{"compound": "Os4FeGa5", "space_group": "P4/mmm", "method": "r2SCAN", "total magnetic moment per atom [Bohr magnetons per atom]": 0.22}